Computed values

formula & space group & system & theory & electronic density of states near the Fermi level (within about 0.2 eV) [states/eV per atom] & average band velocity magnitude at E$_{F}$ [10⁵ m/s] & energy relative to the unstrained structure [meV per atom] & average in-plane stress (tensile positive) [GPa] \\
\hline
Hf$_{2}$VIn & P4/mmm & (001)-plane biaxial strain: +0.5% & r2SCAN+rVV10 & 0.987 & 2.975 & 0.428 & 0.700 \\